crystal & system & theory & remark & result \\
\hline
Ti on Zn's site with added H near the interface of amorphous Al2O3 on amorphous InGaZn4O7 & 2.3 Å into the amorphous InGaZn4O7 from interface 1 & TASK & one site in one model; a metastable level in HSE06; the glass itself may hold the carrier; includes a wider rearrangement of the stack; a lower state of another sort isn't counted; the same calculation in HSE06 missed its lab check & ε(+2/+1) − E$_{VBM}$, a-InGaZn$_4$O$_7$ 1.80 eV \\
Ga_Hf near the a-HfO$_2$/a-InGaZn$_4$O$_7$ interface & 6.1 Å into the amorphous HfO2 from interface 1, at a site bonded to 7 O & HISS & one site in one model; a metastable level in HSE06; the same calculation in HSE06 missed its lab check & ε(0/-1) − E$_{VBM}$, a-InGaZn$_4$O$_7$ 1.81 eV \\